Calculated properties

wurtzite gallium nitride, substitutional lead on the gallium site (Pb(Ga)), -1 charge state, 1 × 10²⁰ defects per cm³, excluding phonon scattering by free carriers by r²SCAN + T-matrix and Boltzmann transport (remark: this method missed its lab check on dopants that give free carriers; the defect's scattering is probably a little low) => mean phonon-defect scattering rate from the force-constant change alone (1 THz) 0.20 ns⁻¹, mean phonon-defect scattering rate from the force-constant change alone (1.5 THz) 1.2 ns⁻¹, mean phonon-defect scattering rate from the force-constant change alone (2 THz) 5.5 ns⁻¹, mean phonon-defect scattering rate from the force-constant change alone (3 THz) 170 ns⁻¹, mean phonon-defect scattering rate from the force-constant change alone (4 THz) 76 ns⁻¹, mean phonon-defect scattering rate from the force-constant change alone (6 THz) 55 ns⁻¹
Zn at the Σ3 (112)[1-10] symmetric tilt grain boundary in fcc Ir, substituting for Ir, 1.38 solute atoms per nm² by r²SCAN => shortest Zn-Ir distance 2.67 Å, Bader charge of the Zn solute 0.69 e, expansion normal to the boundary, relative to the clean one -0.01 Å
amorphous mixed oxide of indium, gallium and zinc in the atomic proportions 3:2:1, O atom (bonded to 1 In, 1 Ga and 1 Zn; to 1 In, 1 Ga and 2 Zn without the defect; 2.77 Å from the defect) at an O vacancy holding one H (charge +1; as H on metal; the missing O was bonded to 1 In, 2 Ga and 1 Zn; nearest metals Ga at 1.8 Å, In at 2.0 Å, Ga at 2.6 Å, Zn at 3.1 Å and Ga at 3.2 Å) by r²SCAN (remark: not checked against measurements; a learned potential made the glass; without the cell's charged background, about 0.2 eV higher per unit of positive charge; with the core hole its sign may differ) => initial-state O 1s binding-energy shift (relative to its element's mean in the defect-free film) 0.33 eV, initial-state O 1s binding-energy shift (relative to the same atom without the defect) 0.03 eV
amorphous InZnO_x (In/Zn = 1/3), Zn atom (bonded to 4 O and 1 H; to 4 O without the defect; 1.78 Å from the defect) at an O vacancy holding one H (charge +1; as H on metal; the missing O was bonded to 1 In and 3 Zn; nearest metals Zn at 1.8 Å, Zn at 2.0 Å, In at 2.4 Å, Zn at 2.5 Å and Zn at 3.0 Å) by HSE06 on r²SCAN geometries (remark: such values missed their lab check; a learned potential made the glass) => quadrupole coupling C_Q of ⁶⁷Zn -10.8 MHz
added nickel atom in amorphous SiOₓ at x = 1.75, q = 0, mean over supercells by HSE06 on r²SCAN geometries (remark: not checked against measurements; the glass is a bond-switching model) => barrier to migrate 10 Å from its lowest site 2.40 eV
gas-phase reaction SiH2Cl2 + H2 → SiH3Cl + HCl by CCSD(T)//ωB97X-D3(BJ) (remark: the same calculation in ωB97M-V missed its lab check on activation energies) => activation enthalpy at 298 K (from separated reactants, singlet path) 226.1 kJ/mol
amorphous GaZnO_x (Ga/Zn = 1/1), O atom (neighbours Ga at 1.88 Å (which has 4 O), Ga at 1.89 Å (4 O), Zn at 1.92 Å (4 O)), defect-free, melt-quenched sample 6, broadened by 1 eV, energy scale aligned to the experimental peak of ZnO by r²SCAN with a full core hole (remark: not checked against measurements; a learned potential made the glass) => peak cross-section of the O K-edge absorption (1st of 3 peaks) 1.22 Mb, peak cross-section of the O K-edge absorption (2nd of 3 peaks) 1.00 Mb, peak cross-section of the O K-edge absorption (3rd of 3 peaks) 0.61 Mb
β-Si3N4 (0001) facet functionalized with NH2 at 6.0/nm² and NH at 6.0/nm², Cl atom (in Cl2OV; bonded to V; one of 2 alike) of the adsorbed product of the step N-H* + VOCl3 → N-VOCl2* + HCl, adsorbed at an areal density of 0.67/nm² by r²SCAN on r²SCAN+rVV10 geometries (remark: the product may have lower forms) => Bader charge of Cl (ground state) -0.55 e
amorphous mixed oxide of indium, gallium and zinc in the atomic proportions 1:3:2, Ga atom (bonded to 5 O; to 4 O without the defect; 2.87 Å from the defect) at interstitial H (charge -1; as a hydroxyl; nearest metals Ga at 2.5 Å, Zn at 2.5 Å, Zn at 2.6 Å, Ga at 2.7 Å and In at 2.9 Å) by r²SCAN (remark: not checked against measurements; a learned potential made the glass; metals trap two of the electrons, and in HSE06 such forms are almost never as stable as charge +1; includes a lasting rearrangement of the glass; without the cell's charged background, about 0.2 eV higher per unit of positive charge; with the core hole its sign may differ) => initial-state Ga 1s binding-energy shift (relative to its element's mean in the defect-free film) -0.32 eV, initial-state Ga 1s binding-energy shift (relative to the same atom without the defect) -0.26 eV
Sb substituting for Si at the coincidence interface of Si-terminated NiSi2(111) with Ta-terminated WC-type TaN(0001), one solute atom per 0.88 nm², matched at 7:12 surface cells, rotated by 10.9°, TaN strained by -1% and -1% by RPBE (remark: the same calculation in r2SCAN missed its lab check; an idealized interface, with no sites tried inside the TaN; the conductor would break within itself first) => Rice-Wang change in the work of separation per solute atom (negative if embrittling) (solute on the TaN fracture surface) -2.05 eV
diamond cubic silicon, pair made of chlorine in an interstitial position and a carbon substitutional (Cl(i)–C(Si)), total magnetic moment 0 μB for q = +1 and 1 μB for q = 0 by r²SCAN => mass-weighted displacement ΔQ between the charge states (+1/0) 1.47 amu^½ Å, largest displacement of an atom between the charge states (+1/0) 0.20 Å
silanol-terminated SiO2 (α-cristobalite, (101) face) with 4.9 single ≡Si–OH sites per nm², C atom (in C3H10HfNO2; bonded to 3 H and N) of the adsorbed product of the step O-Hf(NEtMe)2(OH)* + H2O → O-Hf(NEtMe)(OH)2* + HNEtMe (earlier: Hf(NEtMe)4 binds at O-H and loses NEtMe as HNEtMe, then H2O replaces the grafted group's NEtMe with OH, releasing HNEtMe), adsorbed at an areal density of 0.61/nm² by PBEsol ΔSCF on r²SCAN+rVV10 geometries (remark: not checked against measurements; the product may have lower forms) => core-level C 1s binding-energy shift (relative to C bonded to 3 H and N in gaseous Hf(NEtMe)4, a mean over 4 such atoms) 0.46 eV
diniobium nitride (Nb2N) (P-31m), potassium diffusion via vacancies, on the Nb sublattice, in a pair with one Nb vacancy by optB86b-vdW on r²SCAN geometries (remark: the same calculation in r2SCAN missed its lab check) => activation energy of diffusion at a fixed vacancy concentration 2.91 eV
the aqueous cleavage of the Hf-N bond of HfF3-NHHf(OH)3 (a cluster model of the oxidised surface of a nitride of Hf) by HF2⁻, 3 further explicit waters, etchant at 1 mol/L, a path on which the metal first binds the new group by r²SCAN-D4/SMD//B3LYP-D4 (remark: this method missed its lab check; the change with temperature is unreliable; the metal has fewer neighbors than in many solids, so may react far more easily than its film; the metal may hold too few waters; ωB97M-V's barriers on metals are below measured ones; forms with a further bridge, which can be much lower, were left out) => log10 of the Eyring rate per bond in s⁻¹ (80 °C, 1 mol/L of etchant) 3.5
an extra Bi atom in hydrogenated amorphous silicon nitride (SiN:H) with 20% H, charge 0, mean over cells' lowest sites by r²SCAN (remark: not checked against measurements; the glass is a bond-switching model) => solution energy (against bulk Bi) 2.01 eV, solution energy (against a free Bi atom) -0.27 eV
interstitially incorporated Au in amorphous Ta4N, starting positions at the largest voids, after relaxation, mean over sites by r²SCAN (remark: a learned potential made the glass) => Bader charge of Au (at rest) -1.64 e, Bader volume of Au (at rest) 21.8 Å³, magnetic moment of Au (at rest) 0 μB, distance from Au to its nearest atom (at rest) 2.61 Å
wurtzite AlN with Sr on 12.5% of the cation sites and Ge on 12.5% of the cation sites, stress-free, one quasi-random Al36Sr6Ge6N48 cell, uniform polarization reversal through the layered hexagonal structure by HSE06 on r²SCAN+rVV10 geometries => calculated band gap (at the transition state) 2.65 eV
O vacancy with one H inside, in amorphous InMgO (cation ratio In:Mg = 5:1), defect charge +1, H bridging two In at 1.87 and 1.93 Å, H to nearest O 2.72 Å by r²SCAN (remark: a learned potential made the glass; this method's wavenumbers just missed their lab check) => highest harmonic wavenumber of H 1581 cm-1, Bader charge of H -0.47 e
HfZrO4 (Pc), Ti on Hf's site next to Y on Zr's site, polar orthorhombic phase, Hf and Zr in alternate (001) planes, charge 0, spin 1/2, about C1 symmetry, nucleus: O with 2 Hf at 2.02 to 2.19 Å and 1 Zr at 2.16 Å, 4.96 Å from the atom with the most spin by r²SCAN on HSE06 geometries (remark: a lower, rearranged state exists) => quadrupole coupling eQVzz/h of ¹⁷O 1.61 MHz, net spin on the atom (in its Voronoi cell) 0.030 electrons
the gas-phase ligand exchange RhHCl2 + SiH4 → RhH2Cl + SiH3Cl by PBE0-D3(BJ)//ωB97X-D3(BJ) (remark: not checked against measurements; DFT didn't confirm the whole path; the saddle lies below the separated products; part of the path wasn't followed, so the barrier may be higher) => transition-state enthalpy at 298 K (relative to the separated reactants, singlet path) -103.0 kJ/mol
reaction Ru(tmm)(CO)3* → Ru(CH2C(CH)CH2)(CO)3* + H* on Al-terminated RuAl(100) precovered with 22.3 Ru per nm², 1.61 nm² cell, tmm: trimethylenemethane by RPBE//rev-vdW-DF2 (remark: the program warned about an electronic state; the search may have missed a lower arrangement of the layer) => energy of the transition state relative to the gas-phase reactant -2.41 eV
anatase TiO2:Sc,Li (1 Sc replacing Ti, 1 interstitial Li, 16-formula-unit cell), most stable ordering found, fully relaxed to zero stress, SG Pmm2, axes of the undistorted anatase cell with a ≤ b, monodomain at 0 K, constant strain by r²SCAN+rVV10 with PBEsol's Born charges and ε∞ (remark: this method missed its lab check; the cell is polar, so this may be a frozen ferroelectric's response) => mean static permittivity 62.0, static permittivity along a 84.4, static permittivity along b 75.2, static permittivity along c 26.3
amorphous InGaZnO4 (cooled at 270 K/ps), 17 O atoms (those within 4 Å of the defect) at an O vacancy with one H 2.7 Å away (charge -1; as H on metal; the missing O was bonded to 1 In, 1 Ga and 1 Zn; the metals nearest to the vacant site are In at 1.3 Å, Ga at 1.6 Å, Zn at 2.7 Å, In at 3.1 Å and Ga at 3.4 Å) by r²SCAN (remark: not checked against measurements; a learned potential made the glass; metals trap two of the electrons, and in HSE06 such forms are almost never as stable as charge +1; without the cell's charged background, about 0.2 eV higher per unit of positive charge) => mean initial-state O 1s binding-energy shift (relative to the same atoms without the defect) -0.01 eV
SiO2 on Si(001), 1.5% biaxial tensile strain, O atom (bonded to 2 Si at 1.60 to 1.62 Å with an angle of 149°; 4.3 Å from the defect's centre; 4.2 Å into the amorphous SiO2 from the other interface) at interstitial H (charge -1; 5.3 Å into the amorphous SiO2 from the interface) in a stack by HSE06 ΔSCF (remark: atoms' shifts narrowly missed their lab check; one small model of the interface) => core-level O 1s binding-energy shift (relative to the mean line inside the amorphous SiO2 without the defect) -0.79 eV
interstitial O near the β-Ga2O3(-201)/a-Al2O3 interface, 4.2 Å into the β-Ga2O3 from interface 1, bonded to 2 O at charge +2, bonded to 3 Ga at charge -2 by TASK (remark: one site in one model; not converged with the cell's size; the same calculation in HSE06 missed its lab check) => effective correlation energy U (charge -1) -0.41 eV
4H-silicon carbide, pair made of substitutional vanadium on the silicon site and substitutional gallium on the silicon site, global-minimum configuration found for each charge state by r²SCAN (remark: the pair may not be bound; not checked against measurements) => lowest principal value of the elastic dipole (positive if it expands the crystal) (charge -2, Fermi level at the valence band top) 13.8 eV, middle principal value of the elastic dipole (positive if it expands the crystal) (charge -2, Fermi level at the valence band top) 14.2 eV, highest principal value of the elastic dipole (positive if it expands the crystal) (charge -2, Fermi level at the valence band top) 17.2 eV
bare TiN (100) substrate, Si atom (in C4H12NSi; bonded to 2 H and N, and to N of the surface) of the adsorbed product of the step SiH2(NEt2)2 → SiH2(NEt2)* + NEt2*, adsorbed at an areal density of 0.86/nm² by r²SCAN on r²SCAN+rVV10 geometries (remark: the program warned about the relaxation's electronic state; the product may have lower forms; the hole is probably overscreened in this small cell) => Bader charge of Si (with the core hole, counting its charge) 2.14 e, adsorbate's gain of Bader electrons with the core hole (which overstates the charge transfer) 0.85
polar Pca2₁ phase of ZrO2 with 6.25 cat.% Mg and 6.25 cat.% Mo, stress-free, Zr28Mg2Mo2O64 SQS supercell, one configuration by HSE => mean static permittivity (at fixed strain) 28.0, static permittivity along the long axis a (at fixed strain) 21.2, static permittivity along b (at fixed strain) 29.5, static permittivity along the polar axis c (at fixed strain) 33.3
In-substituted GaN in the layered hexagonal phase, kept flat, with In at 16.7% cation-site occupancy, pinned to the wurtzite polymorph's (0001) surface mesh, biaxial in-plane strain of 0%, cation disorder from a single Ga40In8N48 SQS by HSE06 on r²SCAN+rVV10 geometries (remark: not checked against measurements) => energy relative to the wurtzite film 551.4 meV per formula unit
interstitial H near the interface of Si3N4 on Si(111), 0.6 Å into the amorphous Si3N4 from interface 1, bonded to 1 N at charge +1, bonded to 1 Si at charge -1 by TASK (remark: one site in one model; shallow levels aren't counted) => stable charge with the Fermi level at the VBM of Si 1 e, stable charge with the Fermi level at the CBM of Si -1 e
reactant complex of the gas-phase ligand exchange Ni(dmap)2 + AlH3 → NiH(dmap) + AlH2(dmap), singlet; dmap: 1-dimethylamino-2-propoxide by ωB97X-D3(BJ) (remark: spin-contaminated) => Al-O distance (bond that the reaction forms) 1.85 Å, Al-O Mayer bond order (bond that the reaction forms) 0.62
clean C54 TiSi2(001) surface, C atom (bonded to 3 H and N, and to Ti of the surface; one of 2 alike) of intact adsorbed Ta(NMe2)5, adsorbed at an areal density of 0.64/nm² by PBEsol ΔSCF on r²SCAN+rVV10 geometries (remark: its lab check passed, but had no case like this; the thin slab distorts; the surface is metastable, as it has a lower form; at best metastable, as a reacted form is lower) => core-level C 1s binding energy (from the Fermi level, calibrated to one measured line) 285.78 eV